* wurtzite GaN with 8.33% Zn and 8.33% Ti on the cation sublattice, (0001) film at 0% biaxial strain, one quasi-random Ga40Zn4Ti4N48 cell, lowest unconstrained path found for polarization reversal in 48 formula units: r²SCAN (remark: not checked against measurements) energy barrier for polarization reversal 99.9 meV per formula unit